First-principles data

MnAu5 (P-62m, no. 189), under 6 GPa pressure by DFT (r2SCAN) → cell parameter a 4.939 Å, unit-cell edge length c 4.713 Å, ρ_calc 17.34 g/cc, average nearest-neighbour interatomic distance 2.824 Å, shortest Mn–neighbor distance in the first coordination shell 2.851 Å, maximum first-shell bond length around manganese 2.857 Å
Ru3PtAl4 (Pmmm, no. 47) by DFT (r2SCAN) → cell parameter a 3.038 Å, unit-cell parameter b 4.199 Å, unit-cell edge length c 8.421 Å, ρ_calc 9.369 g/cc, average nearest-neighbour interatomic distance 2.559 Å